Calculated properties

Q: What does r2SCAN meta-GGA give for a Cu dopant on a Ge site (CuGe) (site 5 of 5) in monoclinic ordered NiGe0.625Si0.375 (Pm) (substitution level 1/10) (remark: doubtful: it includes the strain energy of another functional's geometry)?
A: The substitution energy is 1.0 eV.

Task: estimate the DFT (PBEsol) result for a Pb dopant on a Sc site (PbSc) (site 1 of 2) in rhombohedral gallium scandium oxide (GaSc3O6) (R-3) (substitution level 1/12) (remark: doubtful: it includes the strain energy of another functional's geometry).
Answer: substitution energy 8.0 eV

Q: What does PET-MAD-S 1.6 (machine-learned potential) give for a Ga dopant on an Al site (GaAl) in trigonal Al-Cu compound Al2Cu (P-3m1) (substitution level 1/18)?
A: The substitution energy is 0.2 eV.

Q: What does DFT (PBEsol) give for a Ga dopant on a Cd site (GaCd) in tetragonal tin cadmium selenide (SnCdSe2) (P4/mmm) (substitution level 1/8) (remark: doubtful)?
A: The substitution energy is 0.1 eV.

Task: estimate the DFT (PBEsol) result for a Cl dopant on an O site (ClO) in tetragonal zirconium oxide (P4_2/nmc) (substitution level 1/16).
Answer: substitution energy 6.4 eV

Task: estimate the PBE+D3(BJ) result for an I dopant on a Se site (ISe) (next to 3 Cd and 1 Zn) in trigonal ordered Cd0.5Zn0.5Se (P3m1) (substitution level 1/18) (remark: doubtful: it includes the strain energy of another functional's geometry).
Answer: substitution energy 1.0 eV

Q: What does PET-OMat-S (machine-learned potential) give for Sb substituting for Se in beta-InSe (P63/mmc) (1 in 16) (remark: doubtful: it includes the strain energy of another functional's geometry)?
A: The substitution energy is 1.7 eV.

Task: estimate the r2SCAN meta-GGA result for a B dopant on a Ge site (BGe) in triclinic ScGaGeSiO7 (P1) (substitution level 1/4).
Answer: substitution energy 0.5 eV

Q: What does SevenNet-0 (machine-learned potential) give for a Bi dopant on a Hf site (BiHf) in cubic hafnium(IV) silicate (F-43m) (substitution level 1/4)?
A: The substitution energy is 8.2 eV.

Q: What does DFT-LDA give for a Pb dopant on a Ga site (PbGa) (6-fold site) in monoclinic ordered In0.5Ga0.5Sb (Cm) (substitution level 1/8) (remark: doubtful: it includes the strain energy of another functional's geometry)?
A: The substitution energy is 0.1 eV.

Task: estimate the PET-OMat-S (machine-learned potential) result for a Sb dopant on a S site (SbS) in a sheet of ZrSSe (substitution level 1/12).
Answer: substitution energy 2.9 eV

Q: What does DFT (PBEsol) give for Hf substituting for Zr (next to 2 Al, 3 Pb and 6 Zr) in Zr4AlPb (P-6m2) (1 in 24)?
A: The substitution energy is 0.3 eV.